Simulation summary

Within optB88-vdW//rev-vdW-DF2, cyclic CCCCHCHCH adsorbed on the Ir(111) surface (remark: the same calculation in rev-vdW-DF2 missed its lab check) is found to have a formation energy (against CH4(g) and H2(g)) of 7.04 eV.

Within DFT-r2SCAN, F on O's site in amorphous In-Ga-Zn oxide (In:Ga:Zn = 5:1:3) (at an O site originally bonded to Zn at 2.06 Å, In at 2.09 Å, In at 2.12 Å, In at 2.46 Å, Fermi level at the conduction band minimum, against ½F2 and ½O2) (remark: a learned potential made the glass; not checked against measurements; one site in one model; in a larger cell the conduction band may take its electrons) is found to have a formation energy (charge -1) of 0.39 eV.

Cl on O's site in amorphous In-Ga oxide (In:Ga = 1:5) (at an O site originally bonded to Ga at 1.89 Å, Ga at 1.93 Å, Ga at 2.06 Å, Ga at 2.28 Å, Fermi level at the conduction band minimum, against ½Cl2 and ½O2) was studied in HSE06 (relaxed in HSE06) (remark: a learned potential made the glass; not checked against measurements; one site in one model; includes a lasting rearrangement of the glass), where its formation energy (charge -1) equals 3.27 eV.

Within r2SCAN+rVV10//rev-vdW-DF2, adsorbed RhO(Me-amd) on rhodium (111) (Me-amd: N,N'-dimethylacetamidinate) (remark: the same calculation in rev-vdW-DF2 missed its lab check; the slab's lower magnetic state isn't used) is found to have a formation energy (against Rh(s), CH4(g), NH3(g), H2O(g) and H2(g)) of 4.85 eV.

Within DFT-HSE06, an O vacancy near the interface of HfO2/SiO2 on Si0.75Ge0.25(001) strained to Si (2.2 Å into the amorphous SiO2 from interface 1, the upper (001) face of Si0.75Ge0.25 against SiO2, at a site bonded to 2 Si, Fermi level at the VBM of Si0.75Ge0.25, against O2 molecules) (remark: one site in one model; not converged with the cell's size; not checked against measurements) is found to have a formation energy (charge +2) of 7.80 eV and a formation energy (charge +1) of 6.60 eV.

Within DFT-HSE06, O interstitial near the amorphous Al2O3/amorphous InGaZnO4 interface (5.3 Å into the amorphous InGaZnO4 from interface 2, bonded to 1 Ga + 1 O + 1 Zn at charge +2, bonded to 1 Ga + 2 In at charge -2, Fermi level at the VBM of amorphous InGaZnO4, against O2 molecules) (remark: one site in one model; not checked against measurements) is found to have a formation energy (charge +1) of -0.23 eV, a formation energy (charge 0) of 1.19 eV and a formation energy (charge -1) of 3.40 eV.

one F atom replacing one O atom in amorphous In-Ga-Zn oxide (In:Ga:Zn atomic ratio 2:1:3) (n-type limit (EF at the CBM), chemical potentials set by ½F2 and ½O2, original first shell of the O site: Zn at 1.89 Å, In at 2.05 and 2.12 Å) was studied in DFT-r2SCAN (remark: a learned potential made the glass; not checked against measurements; one site in one model), where its formation energy (charge +1) equals -1.85 eV.

Within rev-vdW-DF2, atomic hydrogen adsorbed on molybdenum (110) with C6H6 preadsorbed at 1.7 per nm² (in-plane cell area 1.75 nm²) (remark: this method missed its lab check on clean surfaces) is found to have a formation energy (against H2(g)) of -0.72 eV.

one N atom replacing one O atom in amorphous In-Ga-Zn oxide (In:Ga:Zn atomic ratio 4:1:1) (n-type limit (EF at the CBM), chemical potentials set by ½N2 and ½O2, original first shell of the O site: Ga at 1.82 Å, In at 2.11 and 2.17 Å) was studied in HSE06 (relaxed in HSE06) (remark: a learned potential made the glass; not checked against measurements, and a related check on crystals missed; one site in one model), where its formation energy (charge +1) equals 5.63 eV, its formation energy (charge 0) equals 4.78 eV and its formation energy (charge -1) equals 4.41 eV.

CH2C(O)CHC(CH)O/Ru(10-11) was studied in rev-vdW-DF2 (remark: this method missed its lab check), where its formation energy (against CH4(g), H2O(g) and H2(g)) equals 4.04 eV.

Within r2SCAN+rVV10//rev-vdW-DF2, CH3NH on Al/Ni-terminated NiAl(110) (remark: the same calculation in rev-vdW-DF2 missed its lab check) is found to have a formation energy (against CH4(g), NH3(g) and H2(g)) of 0.52 eV.

CH3CH(CH3)NC(CH3)NC(CH)CH3 on Co/Si-terminated CoSi(100) was studied in r2SCAN+rVV10//rev-vdW-DF2 (remark: the same calculation in rev-vdW-DF2 missed its lab check; the slab's lower magnetic state isn't used), where its formation energy (against CH4(g), NH3(g) and H2(g)) equals 7.19 eV.